First-principles data

1. Y4Ga2Sn5 [P2/m]: DFT-r2SCAN elastic modulus c44 45.7 GPa, elastic modulus c55 38.8 GPa, elastic modulus c66 50.7 GPa, elastic modulus c15 -2.2 GPa, elastic modulus c25 0.9 GPa, elastic modulus c35 0.8 GPa
2. CsRbPbF6 [P312]: DFT-r2SCAN Eg (r2SCAN, no SOC) 4.62 eV
3. Rb2Th(AsO4)2 [P21/c]: DFT-r2SCAN As 4s electron count per atom (filled states) 0.5, occupied As 4s band center relative to the valence band maximum -7.43 eV, As 4p electron count per atom (filled states) 1.2, occupied As 4p band center relative to the valence band maximum -3.98 eV, O 2p electron count per atom (filled states) 4.9, occupied O 2p band center relative to the valence band maximum -1.66 eV
4. PrRhIn [P-62m]: DFT-r2SCAN average Bader charge of Pr 1.43 e, average Bader charge of Rh -1.37 e, average Bader charge of In -0.07 e
5. AcSb5O12 [R-3m]: DFT-r2SCAN bulk modulus B0 90 GPa
6. NaTl2USe4 [P2/m]: r²SCAN+rVV10 average electron effective mass 4.60 m_e
7. Rb3Fe2S4 [Pnma]: DFT-HSE06 calculated band-gap energy 2.47 eV
8. LaMg2Cu [Cmcm]: DFT-r2SCAN average Bader charge of La 1.02 e, average Bader charge of Mg 0.90 e, average Bader charge of Cu -2.76 e
9. Cs2ZnP2Se6 [P-1]: r²SCAN+rVV10 shifted to the HSE06 gap photon energy at which the direct absorption coefficient reaches 1 μm⁻¹ 3.05 eV, calculated E_onset − Eg 0.17 eV, photon energy at which the direct absorption coefficient reaches 10 μm⁻¹ 3.69 eV, direct optical absorption coefficient α at λ = 589 nm 0.00 per μm, ideal PCE at 0.5 μm absorber thickness (direct transitions only) 4.2 %
10. PdC8O2N2H10I2 [P-1]: r²SCAN+rVV10 heat of formation -0.16 eV per atom
11. LaMg3Si2 [C2/m]: DFT-r2SCAN maximum ρλ over the transport axes 101 ×10⁻¹⁶ Ω m²
12. Y6CuS4 [Cmcm]: DFT-r2SCAN free-carrier plasma energy without interband screening 2.56 eV, lowest bare plasma energy over all polarisations 2.01 eV, lowest plasmon excitation energy 15.15 eV, LSPR quality factor −ε′/ε″ (λ = 633 nm) 0.71, opaque-surface solar absorptance α_sol 46 %, visible light transmission (VLT) through a 10 nm film 54 %
13. Ni7Zn2Ga3 [Fmmm]: DFT-r2SCAN maximum ρλ over the transport axes 19.2 ×10⁻¹⁶ Ω m²
14. Ba7Al(BO3)6 [R-3]: DFT-r2SCAN maximum ρλ over the transport axes 172 ×10⁻¹⁶ Ω m², current spin polarisation P -100 %
15. Ca2In6Sn [P-3m1]: DFT-r2SCAN D(EF) 0.39 per eV per atom
16. CrNiRh6 [P4/mmm]: DFT-r2SCAN site-projected magnetic moment of Cr -2.67 Bohr magnetons, site-projected magnetic moment of Ni 0.90 Bohr magnetons